Cl$_2$GdI [C2/m] was studied in r2SCAN+rVV10, where its hole effective mass m$_h$* at 18° to the [101] axis equals 2.4 mₑ, its hole effective mass m$_h$* at 14° to the [10$\bar{1}$] axis equals 7.7 mₑ and its hole effective mass along the b axis equals 13 mₑ. CsF$_8$In$_2$Mo [P$\bar{1}$] was studied in r2SCAN+U, where its volume equals 20.1 Å³/atom. Within r2SCAN+U shifted to the HSE06 gap, CaMnO$_{12}$P$_4$ [C2/c] is found to have a refractive index n at 45° from [100] (λ = 589 nm) of 1.58, a refractive index at 589 nm for light polarized along b of 1.59 and a n (λ = 589 nm, E at 15° to c) of 1.60. Cu$_3$O$_4$Sr [Pm$\bar{3}$n] was studied in r2SCAN meta-GGA, where its volume equals 11.4 Å³/atom. Within r2SCAN+rVV10, BaLaAsO [Pmc21] is found to have an EFG tensor eigenvalue V$_{zz}$ for O of -0.65 ×10²¹ V/m², a (V$_{xx}$ − V$_{yy}$)/V$_{zz}$ at the O site of 0.08, an O NQCC (absolute value) of 0.402 MHz and a position of the highest-frequency peak in the oxygen NQR spectrum of 0.120 MHz. Within r2SCAN meta-GGA, EuGe$_2$Ni$_2$ [I4/mmm] is found to have an occupation n_4s per Ge atom of 1.4, an occupied Ge 4s band centre relative to E$_F$ of -9.10 eV, an occupation n_4p per Ge atom of 3.0 and an occupied Ge 4p band centre relative to E$_F$ of -3.25 eV. Within r2SCAN+U, Cr$_2$O$_{12}$RuSr$_6$ [P$\bar{1}$] is found to have an occupation n_3d per Cr atom of 4.0, a normalized first moment of the occupied Cr 3d projected density of states about the VBM of -2.98 eV, an occupation n_4d per Ru atom of 5.6, a normalized first moment of the occupied Ru 4d projected density of states about the VBM of -4.68 eV, an occupation n_2p per O atom of 5.1 and a normalized first moment of the occupied O 2p projected density of states about the VBM of -2.84 eV. Br$_4$MnTl$_2$ [P2$_1$/m] was studied in r2SCAN+U+rVV10, where its mean Bader atomic volume of thallium equals 32.0 Å³, its mean Bader atomic volume of manganese equals 14.3 Å³ and its mean Bader atomic volume of bromine equals 38.0 Å³. PaSc$_3$Tc$_3$ [R3m] was studied in r2SCAN meta-GGA, where its formation energy from the elements equals -0.35 eV/atom. CoNi$_2$Pt [I$\bar{4}$m2] was studied in r2SCAN meta-GGA, where its real dielectric function ε$_1$(633 nm) equals -10 and its imaginary part of the dielectric function at 633 nm equals 31. C8H8ClN3O5Ru [P-1] was studied in r2SCAN+rVV10, where its electron effective mass equals 7.20 mₑ. Within r2SCAN+rVV10, Bi$_4$La$_5$Sn [I4/m] (remark: metallic, and in good metals electrons carry most of the heat) is found to have a Pugh's ratio B/G of 2.19, a longitudinal sound velocity v$_L$ of 3.33 km/s, a shear sound velocity of 1.78 km/s, an average speed of sound of 1.98 km/s, a Debye temperature θ$_D$ of 179 K and a κ$_L$,min of 0.35 W/m-K. Within r2SCAN meta-GGA, LaY2Au3 [P4/mmm] is found to have an EFG tensor eigenvalue V$_{zz}$ for La of -7.35 ×10²¹ V/m², a (V$_{xx}$ − V$_{yy}$)/V$_{zz}$ at the La site of 0.00, a La NQCC (absolute value) of 36.6 MHz, a position of the highest-frequency peak in the lanthanum NQR spectrum of 7.84 MHz, an EFG tensor eigenvalue V$_{zz}$ for Y of 1.85 ×10²¹ V/m² and a (V$_{xx}$ − V$_{yy}$)/V$_{zz}$ at the Y site of 0.00. Within r2SCAN+U, BaBrCoO$_2$ [Cmcm] is found to have an electron effective mass of 2.10 mₑ. Within r2SCAN meta-GGA, PrFe4Sb12 [Im-3] (remark: 4f levels left out) is found to have a theoretical E$_g$ of 0.00 eV. Within HSE06 hybrid DFT, Ba$_2$BiCaO$_6$ [Fm$\bar{3}$m] is found to have a theoretical E$_g$ (one spin channel) of 4.32 eV. Cl$_6$CrCuNa [C2] was studied in r2SCAN+U, where its electron DOS mass m$_{de}$ equals 17 mₑ, its effective density of states in the conduction band at 300 K equals 1.8e+21 per cm³, its energy distance to the next-lowest conduction band with the same spin orientation equals 1.29 eV, its effective hole mass equals 4.4 mₑ, its m$_{dh}$* equals 8.1 mₑ and its 300 K effective density of valence-band states N$_V$ equals 5.8e+20 per cm³. Within r2SCAN meta-GGA, AgAlMgSc [F$\bar{4}$3m] is found to have an interband contribution to ε$_2$ at 0.5 eV of 12, an interband contribution to ε$_2$ at 0.75 eV of 15, an interband contribution to ε$_2$ at 1 eV of 35, an interband contribution to ε$_2$ at 1.25 eV of 32, an interband contribution to ε$_2$ at 1.5 eV of 18 and an interband contribution to ε$_2$ at 2 eV of 13. Within r2SCAN meta-GGA, IrRuSi$_2$Sr$_2$ [P$\bar{4}$m2] is found to have a μ_Sr of 0.05 Bohr magnetons. Within r2SCAN meta-GGA, Ga$_2$NiY$_5$ [Pbam] is found to have an occupation n_4p per Ga atom of 2.6 and an occupied Ga 4p band centre relative to E$_F$ of -1.41 eV. Within r2SCAN meta-GGA, Bi$_6$O$_8$S [R$\bar{3}$] is found to have an electron DOS mass m$_{de}$ of 1.1 mₑ, an effective density of states in the conduction band at 300 K of 3e+19 per cm³, an energy distance from the lowest conduction band to the next of 0.58 eV, an effective hole mass of 2.1 mₑ, a m$_{dh}$* of 4.4 mₑ and a 300 K effective density of valence-band states N$_V$ of 2.3e+20 per cm³. Within r2SCAN meta-GGA, LBO (B$_3$LiO$_5$) [Pna2$_1$] is found to have a rate of change of the band gap with pressure of 55.9 meV/GPa, a theoretical ∂E$_g$/∂(ln V) of -4.84 eV, a theoretical logarithmic volume derivative of the minimum direct bandgap of -4.84 eV and a modulus of hydrostatic compression of 86.5 GPa. Within r2SCAN meta-GGA, CuNiSnY [F$\bar{4}$3m] is found to have a real dielectric function ε$_1$(633 nm) of -5.3 and an imaginary part of the dielectric function at 633 nm of 22. Br$_6$Pr$_4$Si [Pbam] was studied in HSE06 hybrid DFT (remark: 4f levels left out), where its theoretical E$_g$ equals 0.00 eV.